Simulation summary

| Formula | Symmetry | Method | Bulk elastic modulus [GPa] |
|---|---|---|---|
| Br2CdCl2K2 | No. 139 | PET-OMat-S+D3(BJ) (machine-learned potential) | 22 |